Calculated properties

crystal & system & functional & remark & initial-state chemical shift of the Ga 1s binding energy from its mean in the defect-free film [eV] & initial-state ΔBE(Ga 1s) vs. the same atom without the defect [eV] \\
\hline
amorphous indium gallium zinc oxide with an atomic ratio of In:Ga:Zn = 2:3:1 & Ga atom (bonded to 4 O; to 5 O without the defect; 2.45 Å from the defect) at an O vacancy holding one H (charge +1; as H on metal; the missing O was bonded to 1 In, 1 Ga and 1 Zn; nearest metals In at 1.7 Å, Zn at 2.1 Å, Ga at 2.4 Å, In at 3.2 Å and In at 3.4 Å) & r2SCAN & not checked against measurements; a learned potential made the glass; includes a lasting rearrangement of the glass; without the cell's charged background, about 0.2 eV higher per unit of positive charge; with the core hole its sign may differ & 0.41 & 0.06 \\
amorphous Ga-Zn-O with Ga:Zn = 5:1 & Ga atom (bonded to 4 O; 2.73 Å from the defect) at an O vacancy with one H 3.9 Å away (charge +1; as H on metal; the missing O was bonded to 3 Ga; the metals nearest to the vacant site are Ga at 1.8 Å, Ga at 2.1 Å, Ga at 2.4 Å, Ga at 2.9 Å and Ga at 3.2 Å) & r2SCAN & not checked against measurements; a learned potential made the glass; without the cell's charged background, about 0.2 eV higher per unit of positive charge; with the core hole its sign may differ & 0.20 & 0.14 \\
amorphous In-Ga-Zn oxide (In:Ga:Zn = 1:4:1) & Ga atom (bonded to 4 O; 3.03 Å from the defect) at an O vacancy holding two H (charge 0; as two H on metals; the missing O was bonded to 3 Ga; nearest metals Ga at 2.1 Å, Ga at 2.3 Å, Ga at 2.9 Å, Zn at 3.0 Å and Ga at 3.2 Å) & r2SCAN & not checked against measurements; a learned potential made the glass; includes a lasting rearrangement of the glass; with the core hole its sign may differ & -0.22 & -0.19 \\
Ga2O3 with an amorphous structure & Ga atom (bonded to 4 O; 3.90 Å from the defect) at an O vacancy holding one H (charge +1; as H on metal; the missing O was bonded to 3 Ga; nearest metals Ga at 2.0 Å, Ga at 2.0 Å, Ga at 2.2 Å, Ga at 3.1 Å and Ga at 3.3 Å) & r2SCAN & not checked against measurements; a learned potential made the glass; without the cell's charged background, about 0.2 eV higher per unit of positive charge; with the core hole its sign may differ & 0.41 & 0.47 \\
amorphous In-Ga-O with In:Ga = 1:2 & Ga atom (neighbours O at 1.87, 1.96, 1.97 and 2.00 Å; H at 1.70 Å; nearest metal Ga at 3.04 Å; 1.7 Å from the defect) at an O vacancy holding one H (charge -1; as H on metal; the missing O was bonded to 3 In and 1 Ga; nearest metals Ga at 1.8 Å, In at 2.2 Å, In at 2.4 Å, In at 2.7 Å and Ga at 2.8 Å) & r2SCAN & not checked against measurements; a learned potential made the glass; metals trap two of the electrons, and in HSE06 such forms are almost never as stable as charge +1; includes a lasting rearrangement of the glass; without the cell's charged background, about 0.2 eV higher per unit of positive charge; with the core hole its sign may differ & 0.56 & 0.25 \\
amorphous Ga-Zn-O with Ga:Zn = 1:1 & Ga atom (bonded to 4 O; 2.56 Å from the defect) at an O vacancy holding two H (charge +2; as one H on metal and a hydroxyl; the missing O was bonded to 2 Ga and 1 Zn; nearest metals Ga at 1.9 Å, Ga at 1.9 Å, Ga at 3.5 Å, Zn at 3.8 Å and Ga at 3.8 Å) & r2SCAN & not checked against measurements; a learned potential made the glass; includes a lasting rearrangement of the glass; without the cell's charged background, about 0.2 eV higher per unit of positive charge; with the core hole its sign may differ & 0.39 & 0.52 \\
amorphous In-Ga oxide (In:Ga = 1:5) & Ga atom (bonded to 4 O; 3.98 Å from the defect) at an O vacancy holding one H (charge +1; as H on metal; the missing O was bonded to 1 In and 2 Ga; nearest metals Ga at 1.6 Å, In at 2.3 Å, Ga at 2.7 Å, Ga at 2.9 Å and Ga at 3.2 Å) & r2SCAN & not checked against measurements; a learned potential made the glass; includes a lasting rearrangement of the glass; without the cell's charged background, about 0.2 eV higher per unit of positive charge; with the core hole its sign may differ & -0.15 & 0.54 \\
amorphous indium gallium zinc oxide with an atomic ratio of In:Ga:Zn = 2:1:3 & Ga atom (bonded to 5 O; 2.44 Å from the defect) at an O vacancy (charge +2; the missing O was bonded to 2 Ga and 2 Zn; nearest metals Ga at 1.9 Å, Zn at 2.4 Å, Ga at 2.4 Å, Zn at 2.5 Å and Zn at 3.6 Å) & r2SCAN & not checked against measurements; a learned potential made the glass; includes a lasting rearrangement of the glass; without the cell's charged background, about 0.2 eV higher per unit of positive charge; with the core hole its sign may differ & 0.48 & 0.30 \\
amorphous indium gallium zinc oxide with an atomic ratio of In:Ga:Zn = 1:2:1 & Ga atom (bonded to 5 O; 2.65 Å from the defect) at interstitial H (charge +1; as a hydroxyl; nearest metals Zn at 2.2 Å, Zn at 2.6 Å, Ga at 2.7 Å, Ga at 2.8 Å and In at 2.9 Å) & r2SCAN & not checked against measurements; a learned potential made the glass; without the cell's charged background, about 0.2 eV higher per unit of positive charge; with the core hole its sign may differ & -0.10 & 0.22 \\
amorphous indium gallium zinc oxide with an atomic ratio of In:Ga:Zn = 1:1:2 & Ga atom (bonded to 4 O; 3.57 Å from the defect) at an O vacancy (charge 0; the missing O was bonded to 2 Ga and 1 Zn; nearest metals Ga at 1.5 Å, Ga at 1.7 Å, Zn at 2.0 Å, Zn at 3.5 Å and Ga at 3.6 Å) & r2SCAN & not checked against measurements; a learned potential made the glass; with the core hole its sign may differ & 0.15 & -0.05 \\
amorphous InGaZnO4 of low density (5.24 g/cm³) & Ga atom (bonded to 4 O; 3.74 Å from the defect) at interstitial H (charge -1; as a hydroxyl; nearest metals Zn at 2.6 Å, In at 2.7 Å, Ga at 3.4 Å, Ga at 3.5 Å and Zn at 3.6 Å) & r2SCAN & not checked against measurements; a learned potential made the glass; metals trap two of the electrons, and in HSE06 such forms are almost never as stable as charge +1; includes a lasting rearrangement of the glass; without the cell's charged background, about 0.2 eV higher per unit of positive charge; with the core hole its sign may differ & -0.27 & 0.09 \\
amorphous Ga-Zn oxide (Ga:Zn = 2:1) & Ga atom (bonded to 4 O; 3.94 Å from the defect) at interstitial H (charge +1; as a hydroxyl; nearest metals Ga at 2.5 Å, Ga at 2.6 Å, Ga at 2.7 Å, Zn at 2.9 Å and Ga at 2.9 Å) & r2SCAN & not checked against measurements; a learned potential made the glass; includes a lasting rearrangement of the glass; without the cell's charged background, about 0.2 eV higher per unit of positive charge; with the core hole its sign may differ & 0.49 & 0.14 \\